First-principles data

[r2SCAN] MgZnBi, two-dimensional (2D) nanosheet: lattice constant a = 4.742 Å, height between the outermost atoms = 4.658 Å
[PET-OMAD-S (machine-learned potential)] In2TaNbN4 in P-6m2, no. 187, neutral In vacancy, 32-atom cell, from the pure elements: formation energy = -1.11 eV
[HSE06] ThFe2Ge2 in I4/mmm, (101) surface, 11.3 Å film: density of states within about 0.2 eV of the Fermi level = 0.300 states/eV per atom, spin polarisation near the Fermi level = 1.58 %, largest spin moment on one atom = 2.920 μB
[PBEsol] BiGaO3 in Pcca, Al substituting for Ga, 12.5% Al: calculated widest gap near the Fermi level = 1.888 eV, calculated gap between filled and empty levels = 1.888 eV
[r2SCAN] Zr2VN3(010) slab in Immm, no. 71, 8.9 Å film (remark: doubtful: it includes the strain energy of another functional's geometry): surface energy = 1.56 J/m²
[r2SCAN] Ti2Pt3Zn2 in R-3m: volume = 16.1 Å³ per atom
[MS-B86bl] Cu2SnCl6, two-dimensional (2D) nanosheet: ionization energy = 5.74 eV
[PBEsol] Mg3Se2Te(010) slab in Cc, no. 9, 6.5 Å film: electron affinity = 3.37 eV
[PBEsol] AlB2-type tantalum diboride in P6/mmm, no. 191: density of states within about 0.4 eV of the Fermi level = 0.326 states/eV per atom
[HSE06] GdNbO4 in C2/c, (110) surface, 9.6 Å film: largest spin moment on one atom = 6.939 μB
[SG4] Sr3ZnN in R-3m, no. 166, Zn-site Al, 1 in 7: density of states within about 0.4 eV of the Fermi level = 0.783 states/eV per atom
[MS0] Ba2RuAlO6 in R-3m, no. 166, neutral Al vacancy (site 2 of 2), 40-atom cell (remark: not the ground state): calculated widest gap near the Fermi level = 0.249 eV, calculated gap between filled and empty levels = 0.000 eV
[r2SCAN] YScCS(11-20) slab in R3m, no. 160, 8.9 Å film: mean distance to the nearest neighbour = 2.335 Å, distance between the film's outermost nuclei = 7.665 Å, shortest distance between two atoms = 2.174 Å
[HSE06] La2Pd3Zn6 in P31m, no. 157, neutral La vacancy, 33-atom cell: density of states within about 0.4 eV of the Fermi level = 0.405 states/eV per atom
[r²SCAN+rVV10] LaAg3In2 in P63/mmc, neutral La vacancy, 36-atom cell, from the pure elements (remark: doubtful): formation energy = 3.29 eV
[PBEsol] Ir3Ni in I4/mmm, (100) surface, 5.6 Å film: density of states within about 0.2 eV of the Fermi level = 1.469 states/eV per atom
[r2SCAN] Ga6AlN7 in I-4m2, no. 119, N-site C (site 2 of 4), 14.3% C: lattice constant a = 3.152 Å, lattice constant c = 32.16 Å, mean distance from the doped site to its 4 nearest neighbours = 2.029 Å, change in volume per atom = 1.570 %
[r2SCAN] BeZnSn2As4(100) slab in I-42m, no. 121, 14.4 Å film: electron affinity = 4.43 eV
[HSE06] Na2TlNbO4 in I-42m, no. 121, neutral O vacancy, 32-atom cell (remark: doubtful): calculated widest gap near the Fermi level = 2.163 eV
[TASK] BaSrSe2O8 in R-3, no. 148, O-site N (3-fold site), 1 in 32: calculated gap between filled and empty levels = 1.999 eV
[r2SCAN] Y3NiPtAg3 in P-62c, no. 190: formation energy = -0.57 eV per atom
[HSE06] TaPtCuZn in F-43m, no. 216, Pt-site Mn, 1 in 8: substitution energy = 3.98 eV
[LDA] Fe2Co3, (0001) film, about 10 Å thick ({111} on the underlying cubic axes), with Ni for the outermost Fe: magnetic moment = 1.20 μB per atom
[HSE06] Sc4C2SbP in P-6m2, no. 187, Sb-site Bi, 1 in 4: density of states within about 0.4 eV of the Fermi level = 0.170 states/eV per atom
[DD-RSH-CAM] MgMn2P2O8F2 in P-1, no. 2, neutral O vacancy (site 4 of 4), 30-atom cell: calculated widest gap near the Fermi level = 2.532 eV, calculated gap between filled and empty levels = 2.532 eV, net spin moment of the cell = 0.000 μB, largest spin moment on one atom = 3.892 μB
[r²SCAN+rVV10] Zr4CuGa in P4/mcc, no. 124: density of states within about 0.4 eV of the Fermi level = 1.129 states/eV per atom
[r2SCAN] Nb2Ru6B in Fm-3m, no. 225: lattice constant a = 7.900 Å
[LDA] CaMnIrGe2(100) slab in I-4m2, no. 119, 8.0 Å film (remark: doubtful: it includes the strain energy of another functional's geometry): surface energy = 1.77 J/m²
[r2SCAN] Zr5Te4 in I4/m, Ta substituting for Zr (12-fold site), 6.67% Ta: density of states within about 0.4 eV of the Fermi level = 0.567 states/eV per atom
[PBEsol] LaNi2Ga, (10-10) film, about 11 Å thick (on the ordered crystal's own axes), with Ce for the outermost La: magnetic moment = 0.02 μB per atom
[HISS] Bi3SbTe6(010) slab in P21/m, no. 11, 4.3 Å film: electron affinity = 3.67 eV
[PBEsol] AuSnAs in P3m1, Pb substituting for Sn, 1 in 9: substitution energy = 0.34 eV